Relaxed structures from a DFT study of interstitial Al at the Si core of the basal 30° Shockley partial in SiC (P63mc)

They can include metastable forms and reference structures, such as a clean host or a free molecule. Learned potentials proposed many of the starting structures, and made any amorphous part.

The defect in the dipole's cell (AlC448Si448, charge -1), relaxed in r2SCAN:
897
Lattice="19.1785 -20.1684 -0.681 18.2296 20.1684 0.7312 0 0 12.3107" pbc="T T T"
Si 11.867 0.263 0.041
C 19.034 -2.834 0.148
C 24.231 -2.813 0.069
Si 20.798 -2.195 0.117
C 15.388 -0.331 0.077
C 17.273 -17.957 0.199
Si 20.836 -17.334 0.202
C 20.889 -5.355 0.237
Si 19.099 -4.728 0.222
Si 15.485 -2.219 0.185
C 15.554 -15.434 0.285
C 20.888 -15.443 0.254
Si 19.113 -14.81 0.263
C 19.141 -12.915 0.291
C 24.502 -12.929 0.32
Si 15.584 -12.289 0.322
Si 20.925 -12.291 0.294
C 15.592 -10.404 0.322
C 20.931 -10.401 0.305
Si 17.368 -9.773 0.3
Si 22.712 -9.764 0.33
C 17.36 -7.88 0.281
C 22.702 -7.864 0.323
Si 15.581 -7.262 0.294
Si 20.915 -7.245 0.283
C 15.559 -5.376 0.266
Si 13.779 -4.756 0.306
Si 24.452 -4.685 0.27
C 13.737 -2.863 0.27
Si 10.249 -2.319 0.334
C 13.806 -12.902 0.357
C 10.258 -10.388 0.418
C 26.288 -10.408 0.397
Si 12.037 -9.775 0.369
C 12.033 -7.892 0.351
Si 10.253 -7.286 0.411
Si 26.284 -7.194 0.422
C 10.249 -5.413 0.417
C 26.281 -5.26 0.414
Si 28.07 -9.769 0.465
C 28.066 -7.858 0.502
Si 8.479 -4.785 0.493
C 8.486 -2.907 0.534
C 31.685 -5.359 0.625
Si 29.902 -4.708 0.589
Si 8.667 0.246 0.592
C 3.224 -2.846 0.673
C 29.96 -2.816 0.68
Si 5 -2.223 0.654
Si 31.768 -2.193 0.728
C 5.076 -0.329 0.752
Si 3.328 0.311 0.783
Si 35.427 0.32 0.85
C 31.896 -0.298 0.853
Si 30.148 0.351 0.922
C 3.427 2.201 0.879
Si 7.051 2.785 0.942
C 8.848 2.113 0.99
C 30.208 2.25 1.022
Si 33.739 2.844 0.965
C 7.09 4.682 1.001
Si 5.303 5.336 0.97
Si 7.112 7.858 1.049
Si 28.472 2.955 1.11
C 28.489 4.823 1.145
Si 10.698 5.294 1.125
Si 32.016 5.374 1.064
C 10.691 7.207 1.13
Si 26.709 5.423 1.213
C 26.71 7.303 1.215
Si 12.474 7.848 1.21
Si 28.488 7.905 1.16
C 12.469 9.746 1.223
Si 24.928 10.399 1.218
C 24.93 12.282 1.217
Al 25.062 0.402 1.336
C 24.997 2.366 1.264
Si 12.523 2.784 1.35
Si 23.233 2.885 1.334
C 12.496 4.681 1.258
C 17.863 4.726 1.347
C 23.17 4.776 1.297
Si 16.077 5.347 1.322
Si 21.401 5.38 1.324
C 16.052 7.244 1.283
C 21.379 7.272 1.298
Si 17.828 7.874 1.3
Si 23.153 7.898 1.271
C 17.82 9.764 1.292
C 23.15 9.779 1.258
Si 14.252 10.386 1.268
Si 19.598 10.399 1.29
C 14.261 12.285 1.293
C 19.607 12.292 1.3
Si 12.48 12.917 1.269
Si 17.832 12.914 1.314
Si 23.16 12.908 1.267
C 17.859 14.803 1.349
C 23.177 14.791 1.301
Si 21.413 15.43 1.341
Si 27.056 -1.555 1.422
C 14.337 2.188 1.414
C 19.701 2.216 1.405
Si 17.917 2.836 1.411
Si 16.088 15.437 1.356
C 16.143 17.332 1.42
Si 17.929 17.963 1.43
C 23.275 -0.321 1.49
Si 19.8 0.319 1.511
C 18.01 19.858 1.505
C 18.049 -0.322 1.559
Si 14.448 0.297 1.591
C 19.934 -17.96 1.727
Si 18.168 -17.33 1.745
C 16.385 -2.847 1.724
C 21.713 -2.833 1.687
Si 18.141 -2.21 1.675
Si 23.488 -2.164 1.657
C 12.658 -0.353 1.688
C 18.217 -15.44 1.796
Si 16.446 -14.807 1.824
Si 21.793 -14.817 1.802
C 21.819 -12.919 1.832
Si 18.251 -12.291 1.834
C 18.259 -10.403 1.839
Si 20.037 -9.77 1.839
C 14.693 -7.881 1.842
C 20.028 -7.874 1.824
Si 18.246 -7.254 1.813
C 18.22 -5.367 1.774
C 23.576 -5.334 1.82
Si 16.438 -4.74 1.786
Si 21.774 -4.718 1.773
Si 12.825 -2.235 1.802
C 16.472 -12.913 1.852
Si 12.923 -12.276 1.906
Si 23.606 -12.296 1.856
C 12.928 -10.397 1.9
C 23.609 -10.4 1.875
Si 14.702 -9.772 1.863
Si 25.394 -9.764 1.925
C 25.386 -7.854 1.942
Si 12.913 -7.267 1.878
Si 23.596 -7.232 1.867
C 12.892 -5.38 1.861
Si 11.113 -4.759 1.939
C 11.064 -2.833 1.947
Si 9.365 -9.774 1.966
C 9.363 -7.898 1.956
Si 7.59 -7.277 2.017
C 7.599 -5.401 2.042
Si 27.251 -4.74 2.017
Si 28.991 -7.258 2.062
C 29.027 -5.385 2.097
Si 5.84 -4.751 2.105
Si 7.665 -2.26 2.116
Si 32.594 -4.727 2.189
C 5.878 -2.857 2.166
Si 2.352 -2.21 2.223
C 7.827 -0.368 2.195
C 32.657 -2.828 2.268
Si 29.222 -2.196 2.315
Si 34.448 -2.203 2.29
C 2.424 -0.315 2.3
Si 0.672 0.318 2.325
Si 6.026 0.286 2.28
Si 27.719 0.562 2.307
C 27.526 -2.987 2.371
C 34.536 -0.307 2.381
Si 32.773 0.327 2.418
C 6.126 2.173 2.448
Si 4.345 2.818 2.435
C 29.361 -0.288 2.499
C 32.85 2.219 2.501
C 4.395 4.711 2.492
Si 9.78 2.725 2.62
Si 31.094 2.863 2.563
C 9.791 4.643 2.628
C 31.128 4.754 2.609
Si 8.001 5.307 2.564
C 8.008 7.217 2.592
C 27.63 2.376 2.699
Si 29.369 5.416 2.677
C 29.377 7.297 2.69
Si 9.794 7.845 2.66
C 9.791 9.748 2.691
C 25.816 9.78 2.749
Si 25.86 2.929 2.771
C 25.836 4.808 2.779
Si 13.395 5.326 2.798
Si 24.059 5.398 2.819
C 13.376 7.226 2.764
C 18.721 7.254 2.844
C 24.044 7.286 2.806
Si 15.155 7.862 2.811
Si 20.494 7.884 2.837
Si 25.82 7.903 2.762
C 15.147 9.754 2.811
C 20.487 9.771 2.826
Si 11.579 10.378 2.758
Si 16.929 10.391 2.831
Si 22.263 10.402 2.803
C 11.59 12.274 2.793
C 16.938 12.288 2.848
C 22.27 12.291 2.808
Si 15.16 12.911 2.843
Si 20.498 12.914 2.84
C 11.605 2.134 2.892
C 22.354 2.226 2.89
Si 15.237 2.822 2.94
Si 20.58 2.845 2.926
C 15.189 4.711 2.862
C 20.526 4.736 2.875
Si 18.746 5.359 2.878
C 15.191 14.803 2.881
C 20.521 14.8 2.875
Si 18.754 15.434 2.898
C 26.217 -0.401 2.953
Si 22.438 0.323 2.994
C 17.033 2.205 2.96
C 18.803 17.328 2.958
C 15.396 -0.335 3.12
C 20.682 -0.312 3.075
Si 17.143 0.31 3.073
C 19.039 -2.836 3.229
Si 15.485 -2.223 3.249
Si 20.806 -2.2 3.196
C 17.275 -17.957 3.277
Si 20.837 -17.335 3.277
C 20.889 -15.444 3.331
Si 19.114 -14.811 3.34
C 15.559 -5.377 3.339
C 20.89 -5.361 3.318
Si 19.1 -4.73 3.302
C 13.737 -2.868 3.326
C 24.485 -2.822 3.257
Si 11.788 0.253 3.289
C 15.555 -15.434 3.363
C 13.808 -12.901 3.435
C 19.141 -12.915 3.369
C 24.499 -12.928 3.397
Si 15.585 -12.289 3.398
Si 20.925 -12.292 3.371
C 15.592 -10.404 3.396
C 20.931 -10.401 3.382
Si 12.037 -9.774 3.445
Si 17.368 -9.774 3.377
Si 22.713 -9.767 3.407
C 12.033 -7.892 3.428
C 17.36 -7.881 3.357
C 22.703 -7.867 3.402
Si 15.581 -7.262 3.371
Si 20.915 -7.248 3.363
Si 13.78 -4.759 3.378
Si 24.488 -4.722 3.364
C 10.258 -10.387 3.496
C 26.288 -10.412 3.475
Si 28.075 -9.782 3.545
Si 10.253 -7.287 3.479
Si 26.284 -7.248 3.508
C 10.247 -5.416 3.487
C 26.282 -5.365 3.502
Si 26.303 -2.276 3.541
C 28.074 -7.879 3.58
Si 8.476 -4.792 3.582
C 8.473 -2.918 3.645
Si 10.226 -2.317 3.594
C 31.703 -5.37 3.709
Si 29.931 -4.721 3.678
C 3.224 -2.845 3.744
Si 5.002 -2.222 3.723
C 30.072 -2.834 3.833
Si 31.822 -2.192 3.849
C 5.085 -0.328 3.795
Si 3.332 0.311 3.84
Si 8.592 0.261 3.841
Si 35.432 0.32 3.93
C 31.902 -0.294 3.967
Si 30.146 0.368 4.032
C 3.43 2.2 3.954
Si 7.036 2.801 4.027
Si 33.742 2.845 4.044
Si 5.299 5.34 4.048
C 8.812 2.137 4.087
C 30.222 2.255 4.118
C 7.082 4.692 4.08
Si 32.019 5.376 4.142
Si 7.111 7.855 4.126
C 10.215 -0.508 4.156
Si 28.484 2.934 4.216
C 28.494 4.811 4.232
Si 10.699 5.294 4.199
C 10.691 7.206 4.207
Si 28.49 7.908 4.238
C 25.018 2.218 4.326
C 12.502 4.685 4.329
Si 26.718 5.42 4.295
C 26.713 7.302 4.295
Si 12.475 7.845 4.29
Si 23.156 7.895 4.347
C 12.471 9.742 4.306
C 23.151 9.777 4.335
Si 14.255 10.382 4.347
Si 24.927 10.4 4.295
C 24.93 12.283 4.294
Si 12.488 12.909 4.346
Si 23.16 12.909 4.342
Si 25.145 0.306 4.415
Si 12.535 2.794 4.421
Si 23.235 2.844 4.4
C 17.862 4.724 4.425
C 23.19 4.742 4.372
Si 16.075 5.346 4.4
Si 21.41 5.366 4.399
C 16.052 7.242 4.361
C 21.387 7.262 4.375
Si 17.829 7.873 4.378
C 17.82 9.762 4.37
Si 19.599 10.397 4.367
C 14.266 12.28 4.373
C 19.608 12.291 4.379
Si 17.833 12.912 4.392
C 17.862 14.802 4.429
C 23.177 14.792 4.374
Si 16.091 15.435 4.436
Si 21.413 15.43 4.417
C 23.373 -0.31 4.535
C 14.353 2.19 4.485
C 19.697 2.215 4.481
Si 17.913 2.834 4.488
C 16.149 17.331 4.502
Si 17.933 17.962 4.51
C 18.028 -0.32 4.639
Si 19.786 0.318 4.588
C 18.013 19.858 4.586
Si 23.509 -2.192 4.741
C 12.842 -0.368 4.743
Si 14.531 0.296 4.651
C 19.938 -17.961 4.805
Si 18.17 -17.331 4.824
Si 21.782 -4.724 4.847
C 16.374 -2.844 4.801
C 21.732 -2.829 4.753
Si 18.134 -2.209 4.75
C 18.218 -15.441 4.874
Si 16.447 -14.806 4.902
Si 21.789 -14.814 4.88
C 16.471 -12.912 4.93
C 21.816 -12.918 4.91
Si 18.251 -12.292 4.912
Si 23.604 -12.3 4.935
C 18.258 -10.404 4.916
Si 14.707 -9.777 4.94
Si 20.037 -9.771 4.917
C 14.704 -7.894 4.919
C 20.026 -7.876 4.902
Si 18.243 -7.255 4.891
Si 23.596 -7.242 4.949
C 12.925 -5.419 4.938
C 18.216 -5.367 4.851
C 23.58 -5.349 4.902
Si 16.432 -4.739 4.864
Si 12.868 -2.262 4.874
Si 12.926 -12.273 4.984
C 12.929 -10.394 4.978
C 23.606 -10.406 4.954
Si 9.366 -9.77 5.044
Si 25.391 -9.775 5.009
C 9.365 -7.889 5.034
C 25.382 -7.875 5.029
Si 12.929 -7.287 4.955
Si 11.152 -4.838 5.013
C 11.163 -3.01 5.015
Si 7.589 -7.278 5.096
Si 28.974 -7.243 5.138
C 7.591 -5.405 5.122
Si 27.206 -4.706 5.051
C 27.24 -2.792 5.085
C 28.992 -5.345 5.172
Si 5.83 -4.757 5.184
C 5.845 -2.87 5.245
Si 7.602 -2.252 5.198
Si 32.604 -4.729 5.271
Si 2.36 -2.21 5.302
Si 29.073 -2.164 5.3
C 7.615 -0.359 5.296
C 32.692 -2.836 5.367
Si 34.465 -2.203 5.38
C 2.444 -0.314 5.377
Si 0.681 0.316 5.404
Si 5.93 0.302 5.372
C 29.192 -0.269 5.531
C 34.549 -0.306 5.463
Si 32.795 0.332 5.497
C 6.102 2.187 5.529
Si 4.334 2.83 5.515
C 32.859 2.224 5.584
Si 31.105 2.871 5.646
C 4.388 4.718 5.571
Si 8.003 5.307 5.641
Si 9.799 2.738 5.688
C 9.796 4.649 5.705
C 31.135 4.759 5.689
Si 29.378 5.425 5.75
C 8.008 7.216 5.671
Si 9.794 7.842 5.74
C 27.601 2.368 5.757
Si 25.843 2.912 5.847
C 25.825 4.79 5.844
C 13.374 7.224 5.844
C 29.382 7.302 5.766
Si 25.82 7.907 5.837
C 9.791 9.744 5.773
C 25.816 9.783 5.825
Si 11.574 10.383 5.836
C 10.242 -0.517 5.896
C 15.187 4.711 5.942
Si 13.392 5.322 5.88
Si 24.055 5.395 5.895
C 18.722 7.254 5.921
C 24.044 7.283 5.882
Si 15.155 7.861 5.89
Si 20.496 7.882 5.913
C 15.147 9.753 5.891
C 20.488 9.769 5.902
Si 16.929 10.39 5.909
Si 22.264 10.402 5.879
C 11.579 12.287 5.869
C 16.939 12.286 5.927
C 22.271 12.292 5.885
Si 15.162 12.91 5.922
Si 20.499 12.914 5.917
C 25.96 -0.3 5.995
C 11.636 2.152 5.952
C 17.028 2.206 6.04
C 22.359 2.224 5.965
Si 15.232 2.821 6.02
Si 20.578 2.844 6
C 20.528 4.734 5.951
Si 18.747 5.358 5.954
C 15.196 14.8 5.962
C 20.524 14.801 5.953
Si 18.756 15.435 5.977
C 18.807 17.33 6.038
C 20.699 -0.313 6.132
Si 22.456 0.329 6.063
Si 27.603 0.545 6.114
C 15.384 -0.331 6.23
Si 11.866 0.263 6.196
Si 17.134 0.311 6.168
C 19.041 -2.836 6.298
C 24.431 -2.809 6.336
Si 15.481 -2.22 6.337
Si 20.808 -2.201 6.265
C 17.277 -17.956 6.357
Si 20.837 -17.334 6.358
C 15.557 -15.432 6.442
C 20.888 -15.444 6.409
Si 19.114 -14.811 6.419
C 19.141 -12.915 6.447
Si 20.924 -12.293 6.45
C 17.359 -7.882 6.436
Si 15.58 -7.262 6.449
Si 20.914 -7.248 6.439
C 15.557 -5.377 6.419
C 20.889 -5.359 6.392
Si 19.099 -4.731 6.376
Si 24.473 -4.707 6.443
C 13.733 -2.864 6.423
Si 26.214 -2.143 6.436
C 13.809 -12.899 6.514
C 24.501 -12.932 6.475
Si 15.586 -12.288 6.477
C 15.593 -10.403 6.477
C 20.93 -10.403 6.46
Si 12.037 -9.774 6.524
Si 17.368 -9.774 6.455
Si 22.711 -9.769 6.486
C 12.033 -7.891 6.506
C 22.7 -7.87 6.481
Si 13.778 -4.757 6.46
Si 10.248 -2.319 6.489
C 10.258 -10.387 6.573
C 26.289 -10.414 6.556
Si 28.072 -9.777 6.623
Si 10.253 -7.286 6.567
Si 26.282 -7.23 6.578
C 10.249 -5.413 6.572
C 26.277 -5.327 6.561
Si 8.479 -4.785 6.648
C 28.068 -7.868 6.657
Si 29.906 -4.704 6.743
C 8.486 -2.907 6.689
Si 8.667 0.246 6.747
C 31.684 -5.356 6.782
C 3.225 -2.846 6.829
C 29.965 -2.808 6.834
Si 5.001 -2.223 6.809
Si 31.776 -2.194 6.892
C 5.076 -0.329 6.908
Si 3.328 0.311 6.939
C 31.893 -0.297 7.015
Si 35.434 0.321 7.011
C 3.428 2.201 7.035
Si 30.15 0.343 7.083
C 8.848 2.112 7.146
Si 7.051 2.785 7.097
Si 33.745 2.847 7.125
Si 5.303 5.335 7.125
C 30.208 2.245 7.18
C 7.09 4.682 7.157
Si 32.021 5.379 7.221
Si 7.112 7.854 7.206
Si 28.482 2.972 7.279
C 28.495 4.831 7.299
Si 10.698 5.294 7.281
C 10.691 7.206 7.288
Si 28.49 7.907 7.314
C 24.992 2.259 7.415
C 12.496 4.681 7.413
Si 26.713 5.424 7.364
C 16.052 7.244 7.439
C 26.711 7.303 7.365
Si 12.474 7.849 7.368
Si 23.155 7.897 7.424
C 12.467 9.748 7.384
C 17.82 9.763 7.448
C 23.15 9.778 7.411
Si 14.251 10.386 7.425
Si 19.599 10.398 7.444
Si 24.927 10.4 7.373
C 24.93 12.282 7.373
Si 12.478 12.919 7.423
Si 23.16 12.908 7.422
Si 25.057 0.358 7.515
Si 12.523 2.784 7.505
Si 23.217 2.866 7.486
C 17.862 4.726 7.501
C 23.18 4.756 7.45
Si 16.076 5.348 7.477
Si 21.403 5.373 7.479
C 21.383 7.266 7.453
Si 17.829 7.874 7.455
C 14.259 12.286 7.45
C 19.608 12.291 7.456
Si 17.833 12.913 7.47
C 17.862 14.802 7.507
C 23.177 14.791 7.456
Si 16.092 15.436 7.516
Si 21.414 15.43 7.497
C 23.323 -0.294 7.631
C 14.337 2.188 7.569
C 19.696 2.217 7.553
Si 17.912 2.837 7.563
C 16.155 17.331 7.589
Si 17.936 17.963 7.593
C 18.043 -0.322 7.706
Si 14.446 0.297 7.745
Si 19.791 0.322 7.655
C 18.015 19.858 7.664
C 21.708 -2.824 7.829
Si 18.13 -2.211 7.82
Si 23.479 -2.178 7.816
C 12.657 -0.353 7.843
C 19.936 -17.96 7.884
Si 18.17 -17.329 7.903
C 18.217 -5.368 7.926
Si 16.435 -4.74 7.939
Si 21.773 -4.72 7.923
C 16.378 -2.848 7.873
C 18.218 -15.44 7.953
Si 16.448 -14.805 7.981
Si 21.793 -14.817 7.957
C 16.472 -12.912 8.008
C 21.818 -12.92 7.987
Si 18.251 -12.292 7.99
Si 23.606 -12.298 8.012
C 18.258 -10.404 7.994
C 23.608 -10.403 8.031
Si 14.702 -9.772 8.018
Si 20.036 -9.771 7.995
C 14.693 -7.881 7.997
C 20.025 -7.877 7.979
Si 12.913 -7.266 8.033
Si 18.244 -7.255 7.967
Si 23.592 -7.237 8.025
C 12.892 -5.38 8.016
C 23.571 -5.342 7.977
C 27.209 -2.727 8.009
Si 12.824 -2.235 7.956
Si 12.925 -12.273 8.061
C 12.928 -10.395 8.056
Si 9.365 -9.773 8.121
Si 25.392 -9.767 8.085
C 9.363 -7.897 8.111
C 25.382 -7.86 8.101
Si 11.112 -4.759 8.094
Si 27.188 -4.66 8.101
C 11.064 -2.833 8.102
Si 7.59 -7.276 8.172
Si 28.966 -7.225 8.215
C 7.599 -5.4 8.198
C 28.976 -5.322 8.244
Si 5.84 -4.751 8.261
Si 32.586 -4.722 8.347
C 5.878 -2.857 8.322
Si 7.666 -2.26 8.272
C 32.642 -2.827 8.429
Si 2.355 -2.21 8.381
Si 29.055 -2.157 8.361
C 7.827 -0.369 8.351
Si 6.027 0.286 8.436
Si 34.44 -2.202 8.45
C 2.426 -0.315 8.457
C 34.532 -0.306 8.537
Si 0.674 0.318 8.483
Si 27.622 0.557 8.473
C 29.266 -0.285 8.625
Si 32.771 0.33 8.576
C 6.127 2.173 8.604
Si 4.345 2.818 8.591
C 4.395 4.71 8.648
C 32.851 2.222 8.657
Si 31.095 2.866 8.719
Si 8.001 5.307 8.721
C 8.009 7.217 8.75
C 27.61 2.378 8.832
Si 9.78 2.725 8.776
C 9.791 4.643 8.784
C 31.13 4.757 8.761
Si 29.372 5.422 8.833
C 29.379 7.301 8.844
Si 9.794 7.846 8.818
Si 25.843 2.947 8.922
C 25.83 4.815 8.914
C 13.375 7.228 8.92
Si 25.819 7.906 8.914
C 9.788 9.75 8.85
C 25.816 9.781 8.902
Si 11.571 10.39 8.914
C 11.571 12.297 8.947
C 26.013 -0.232 9.042
C 11.605 2.134 9.048
C 22.337 2.24 9.041
C 15.189 4.712 9.017
C 20.52 4.741 9.029
Si 13.395 5.327 8.954
Si 18.742 5.362 9.032
Si 24.052 5.405 8.974
C 18.719 7.256 8.999
C 24.042 7.29 8.959
Si 15.155 7.864 8.967
Si 20.493 7.886 8.991
C 15.146 9.756 8.968
C 20.487 9.772 8.979
Si 16.927 10.393 8.986
Si 22.263 10.403 8.957
C 16.936 12.289 9.004
C 22.27 12.291 8.963
Si 15.156 12.914 8.999
Si 20.499 12.914 8.995
C 15.185 14.806 9.038
C 20.522 14.8 9.031
Si 22.409 0.345 9.148
C 17.033 2.206 9.114
Si 15.237 2.823 9.095
Si 20.565 2.852 9.078
Si 18.756 15.434 9.055
C 18.807 17.328 9.118
C 20.666 -0.309 9.208
Si 17.141 0.31 9.225
Si 20.766 -2.197 9.33
C 15.395 -0.335 9.274
C 17.274 -17.956 9.432
Si 20.838 -17.334 9.434
C 19.014 -2.837 9.369
C 24.415 -2.784 9.389
Si 15.484 -2.223 9.403
Si 26.213 -2.095 9.408
Si 11.789 0.253 9.445
C 15.555 -15.433 9.518
C 20.89 -15.444 9.487
Si 19.114 -14.811 9.496
C 19.141 -12.915 9.525
Si 20.925 -12.292 9.527
C 20.93 -10.402 9.538
Si 17.368 -9.773 9.533
C 17.359 -7.881 9.513
Si 15.581 -7.262 9.527
Si 20.912 -7.248 9.516
C 15.559 -5.377 9.495
C 20.883 -5.36 9.466
Si 13.78 -4.759 9.533
Si 19.092 -4.73 9.452
Si 24.467 -4.691 9.513
C 13.736 -2.868 9.481
C 13.807 -12.901 9.59
C 24.5 -12.926 9.553
Si 15.585 -12.289 9.553
C 15.592 -10.404 9.552
C 26.288 -10.406 9.632
Si 12.037 -9.773 9.601
Si 22.711 -9.768 9.562
C 12.033 -7.891 9.583
C 22.699 -7.87 9.556
Si 10.253 -7.287 9.635
Si 26.28 -7.21 9.648
C 10.248 -5.416 9.643
C 26.271 -5.303 9.624
C 10.258 -10.385 9.652
Si 28.071 -9.768 9.699
C 28.065 -7.856 9.733
Si 8.477 -4.792 9.737
Si 10.227 -2.318 9.75
Si 29.889 -4.689 9.825
C 8.474 -2.918 9.801
C 31.672 -5.35 9.859
C 3.226 -2.845 9.901
C 29.921 -2.799 9.921
Si 5.003 -2.222 9.879
Si 31.74 -2.186 9.972
C 5.086 -0.328 9.951
Si 3.333 0.311 9.996
Si 8.593 0.261 9.996
C 31.868 -0.29 10.102
Si 35.429 0.321 10.085
C 3.43 2.2 10.11
Si 30.108 0.363 10.171
C 8.812 2.137 10.242
Si 7.037 2.801 10.182
Si 33.741 2.846 10.199
C 7.082 4.692 10.236
Si 5.3 5.341 10.204
C 10.216 -0.508 10.312
C 30.206 2.254 10.255
Si 32.018 5.376 10.297
Si 7.112 7.859 10.283
Si 28.466 2.933 10.362
C 28.488 4.813 10.376
Si 10.7 5.295 10.355
Si 26.714 5.427 10.445
C 10.691 7.208 10.363
C 26.711 7.307 10.444
Si 12.474 7.851 10.444
Si 28.488 7.909 10.392
C 24.931 12.283 10.449
Si 25.044 0.475 10.497
C 24.966 2.34 10.459
C 12.502 4.686 10.484
C 23.168 4.777 10.527
C 16.051 7.243 10.516
C 21.379 7.274 10.531
Si 17.827 7.875 10.533
Si 23.153 7.9 10.503
C 12.466 9.751 10.46
C 17.819 9.764 10.525
C 23.15 9.781 10.489
Si 14.25 10.389 10.502
Si 19.598 10.399 10.522
Si 24.928 10.401 10.45
C 14.255 12.29 10.528
C 19.607 12.292 10.533
Si 12.472 12.925 10.502
Si 17.831 12.914 10.547
Si 23.161 12.909 10.497
C 23.178 14.792 10.529
C 14.354 2.19 10.641
C 19.696 2.218 10.637
Si 12.536 2.794 10.577
Si 17.912 2.835 10.644
Si 23.202 2.893 10.557
C 17.86 4.725 10.58
Si 16.074 5.347 10.555
Si 21.396 5.383 10.557
C 17.859 14.803 10.584
Si 16.087 15.437 10.59
Si 21.414 15.43 10.572
C 23.311 -0.27 10.671
Si 19.782 0.321 10.742
C 16.143 17.332 10.657
Si 17.93 17.963 10.666
C 18.011 19.858 10.741
Si 23.384 -2.163 10.831
C 18.026 -0.32 10.791
Si 14.533 0.296 10.808
C 21.649 -2.823 10.875
Si 18.13 -2.209 10.905
C 12.844 -0.368 10.899
C 19.937 -17.961 10.96
Si 18.169 -17.331 10.979
C 18.217 -15.44 11.03
Si 21.79 -14.812 11.036
Si 18.243 -7.253 11.046
C 18.216 -5.365 11.007
C 23.568 -5.345 11.044
Si 16.431 -4.738 11.019
Si 21.766 -4.717 10.995
C 16.371 -2.844 10.957
C 27.154 -2.726 11.009
Si 12.87 -2.262 11.03
Si 16.446 -14.807 11.058
C 16.471 -12.912 11.086
C 21.818 -12.915 11.065
Si 12.923 -12.275 11.139
Si 18.251 -12.291 11.068
Si 23.607 -12.295 11.09
C 12.929 -10.395 11.133
C 18.258 -10.403 11.072
C 23.61 -10.398 11.11
Si 14.706 -9.778 11.096
Si 20.037 -9.77 11.073
C 14.704 -7.894 11.075
C 20.025 -7.875 11.057
Si 12.93 -7.287 11.111
Si 23.592 -7.233 11.097
C 12.926 -5.419 11.094
Si 9.367 -9.77 11.2
Si 25.394 -9.757 11.162
C 9.366 -7.889 11.19
C 25.387 -7.843 11.178
Si 11.153 -4.838 11.168
Si 27.172 -4.633 11.175
C 11.165 -3.009 11.172
Si 7.589 -7.278 11.251
Si 28.961 -7.217 11.294
C 7.591 -5.405 11.278
C 28.965 -5.312 11.324
Si 5.831 -4.757 11.339
Si 32.587 -4.724 11.42
C 5.846 -2.871 11.401
Si 7.603 -2.252 11.354
C 32.645 -2.83 11.492
Si 2.36 -2.21 11.457
Si 34.439 -2.201 11.521
Si 28.985 -2.113 11.473
C 7.615 -0.359 11.452
C 2.443 -0.314 11.532
Si 5.93 0.302 11.527
C 34.536 -0.306 11.609
Si 0.68 0.316 11.558
Si 32.779 0.329 11.641
C 29.196 -0.243 11.673
C 6.102 2.187 11.684
C 32.851 2.221 11.732
Si 4.335 2.83 11.671
C 4.389 4.719 11.726
Si 9.8 2.738 11.843
Si 31.094 2.865 11.792
C 31.128 4.755 11.839
Si 8.003 5.308 11.797
C 8.009 7.219 11.826
C 25.893 -0.127 11.929
C 27.583 2.38 11.891
C 9.796 4.65 11.86
Si 29.368 5.419 11.903
C 29.377 7.299 11.92
Si 9.794 7.847 11.894
C 9.788 9.752 11.926
Si 25.829 2.947 12.005
C 25.823 4.823 11.992
Si 13.393 5.323 12.035
C 13.375 7.225 11.997
C 24.04 7.295 12.037
Si 15.154 7.863 12.044
Si 25.819 7.907 11.992
C 15.146 9.756 12.044
C 25.817 9.783 11.981
Si 11.57 10.392 11.991
Si 22.264 10.404 12.035
C 11.569 12.3 12.025
C 22.271 12.293 12.041
Si 25.829 -1.971 12.091
C 10.243 -0.517 12.052
C 11.636 2.152 12.107
C 22.356 2.24 12.127
C 15.187 4.711 12.098
C 20.523 4.74 12.108
Si 18.744 5.361 12.111
Si 24.05 5.41 12.053
C 18.719 7.256 12.076
Si 20.492 7.888 12.07
C 20.486 9.774 12.058
Si 16.928 10.393 12.063
C 16.936 12.289 12.081
Si 15.157 12.914 12.076
Si 20.499 12.915 12.072
C 15.185 14.805 12.113
C 20.523 14.802 12.108
Si 18.755 15.435 12.131
Si 22.445 0.335 12.239
C 17.031 2.206 12.198
Si 15.234 2.821 12.177
Si 20.578 2.848 12.161
C 18.806 17.33 12.192
C 20.685 -0.307 12.288
Si 17.139 0.31 12.326
Si 27.582 0.534 12.263
